Calculated properties

DFT-r2SCAN gives tetragonal Pt2CuAl4 in No. 123 a phonon-induced electrical resistivity parallel to the basal plane at 300 K of 8.273 μΩ·cm, a c-axis ρe-ph at 300 K of 10.11 μΩ·cm, an electron-phonon interaction constant lambda of 0.418 and a mean free path of electrons at 300 K of 12.71 nm.
DFT-PBEsol gives hexagonal ZnRh3 in No. 187 a phonon-induced electrical resistivity parallel to the basal plane at 300 K of 11.60 μΩ·cm, a c-axis ρe-ph at 300 K of 21.74 μΩ·cm, an electron-phonon interaction constant lambda of 0.347 and a mean free path of electrons at 300 K of 4.955 nm.
DFT-PBEsol gives tetragonal YScAg in No. 107 (remark: doubtful) a phonon-induced electrical resistivity parallel to the basal plane at 300 K of 107.1 μΩ·cm, a c-axis ρe-ph at 300 K of 239.7 μΩ·cm, an electron-phonon interaction constant lambda of 0.811 and a mean free path of electrons at 300 K of 1.144 nm.
DFT-PBEsol predicts that tetragonal Ti4WRu in No. 123 has a phonon-induced electrical resistivity parallel to the basal plane at 300 K of 47.38 μΩ·cm, a c-axis ρe-ph at 300 K of 106.8 μΩ·cm, an electron-phonon interaction constant lambda of 1.296 and a mean free path of electrons at 300 K of 1.562 nm.
DFT-r2SCAN predicts that tetragonal ZrNi5As in No. 123 has a phonon-induced electrical resistivity parallel to the basal plane at 300 K of 36.77 μΩ·cm, a c-axis ρe-ph at 300 K of 34.48 μΩ·cm, an electron-phonon interaction constant lambda of 0.194 and a mean free path of electrons at 300 K of 8.246 nm.
DFT-r2SCAN gives hexagonal Sc2AsS in No. 194 a phonon-induced electrical resistivity parallel to the basal plane at 300 K of 20.01 μΩ·cm, a c-axis ρe-ph at 300 K of 43.63 μΩ·cm, an electron-phonon interaction constant lambda of 0.275 and a mean free path of electrons at 300 K of 7.213 nm.
DFT-r2SCAN predicts that trigonal BaSrZn2SiGa in No. 156 (in the BaSrZn2SiSn lattice) has a phonon-induced electrical resistivity parallel to the basal plane at 300 K of 56.21 μΩ·cm, a c-axis ρe-ph at 300 K of 260.6 μΩ·cm, an electron-phonon interaction constant lambda of 0.459 and a mean free path of electrons at 300 K of 3.644 nm.
DFT-PBEsol predicts that hexagonal BaIr in No. 194 (remark: doubtful) has a phonon-induced electrical resistivity parallel to the basal plane at 300 K of 72.08 μΩ·cm, a c-axis ρe-ph at 300 K of 3.375 μΩ·cm, an electron-phonon interaction constant lambda of 0.418 and a mean free path of electrons at 300 K of 15.69 nm.